DFT results

Q: What does rVV10 give for C18H4I4N4S4 [No. 2]?
A: The mean atomic volume is 15.7 A^3/atom.